Simulation summary

We ran r2SCAN meta-GGA on the O self-interstitial adjacent to a substitutional Si impurity at the Hf site in ordered Hf₀.₅Zr₀.₅O₂ (Pc) (0 charge state, polar o-phase, Hf and Zr ordered on alternate (001) planes) (remark: such values missed their lab check) and found that its O 1s XPS binding energy shift from the pristine host (initial-state approximation, one atom 2.6 Å away from the defect center) is -0.74 eV, its O 1s XPS binding energy shift from the pristine host (initial-state approximation, one atom 2.7 Å away from the defect center) is 0.27 eV, its O 1s XPS binding energy shift from the pristine host (initial-state approximation, one atom 3.1 Å away from the defect center) is 0.06 eV, its O 1s XPS binding energy shift from the pristine host (initial-state approximation, one atom 3.3 Å away from the defect center) is -0.03 eV, its O 1s XPS binding energy shift from the pristine host (initial-state approximation, one atom 3.4 Å away from the defect center) is 0.03 eV and its initial-state ΔEB(O 1s), defective minus perfect crystal, for a single atom 3.8 Å from the defect centre (lower signed value of 2 site types there) is -0.25 eV. We ran HSE06 on r²SCAN geometries on an O atom (bonded to 2 In and 1 Ga at 1.80 to 2.13 Å) in low-density amorphous InGaZnO₄ (4.75 g/cm³) (quenched structure 1, no defects) (remark: such values missed their lab check; a learned potential made the glass) and found that its ¹⁷O quadrupole coupling constant (C_Q) is 4.35 MHz. We ran ωB97M-V//ωB97X-D3(BJ) on gaseous Ru(OAc)3 (name: tris(acetato)ruthenium) and found that its Ru 4d character of the vertically ionized orbital is 87 %, its O 2p character of the vertically ionized orbital is 7 %, its C 2p character of the vertically ionized orbital is 5 % and its √⟨r²⟩ of the orbital emptied upon vertical ionization is 1.3 Å. When the decomposition of chemisorbed or physisorbed Co(C₂H₅)Cl to surface-bound Co(C₂H₄)Cl and H on Al/Co-terminated CoAl(110) is calculated with rev-vdW-DF2 (remark: this method missed its lab check; the program warned about an electronic state; the barrier may be too low, as DFT didn't follow the whole path), the transition-state energy relative to the adsorbed reactant is 0.43 eV.